DFT results

tetragonal LiCd2GaS4 (space group I-42m, #121) by PBEsol+D3 -> computed band gap E_g 1.92 eV
tetragonal CdCoOS (space group P4/nmm, #129) by DFT (r2SCAN) (remark: doubtful) -> ΔH_f -0.74 eV/atom
monoclinic Fe2Co (space group C2/m, #12) by hybrid DFT (HSE06) -> computed band gap E_g 0.00 eV
Fe5S4 (space group I4/m) by DFT (r2SCAN) -> lowest q = 0 optical phonon frequency ν_opt (minus sign if imaginary) 107.3 cm⁻¹
rhombohedral Ga4AlP3As2 (space group R3m, #160), +3% biaxial (10-10) strain at constant perpendicular cell length by AM05 -> computed min. direct gap 0.726 eV
LuSeF (space group P4/nmm) by SCAN+rVV10 -> computed min. direct gap 1.408 eV
monoclinic La2YCu3O6 (space group C2/m, #12) by DFT-PBEsol -> bulk modulus B_0 116 GPa
cubic Ti6PdAg (space group Pm-3, #200) by DFT (r2SCAN) (remark: without LO-TO splitting) -> top zone-centre optical mode 288 cm⁻¹